PBE gives the O4 Si1 Sn1 (010) surface in Cmmm (6.4 Å thin film) an ionization potential of 7.48 eV. WC gives the (100) surface of ZrO2 in Pca21 (10.4 Å film) an ionization potential of 7.35 eV. HSE06@PBE predicts that the Ga1 In1 P2 (100) surface in Pmn2<sub>1</sub> (4.0 Å thin film) has an ionization potential of 6.13 eV. PBE0@PBE predicts that a (0001)-oriented film of O2 Si1 (ca. 7 Å thick) has an ionization potential of 10.23 eV.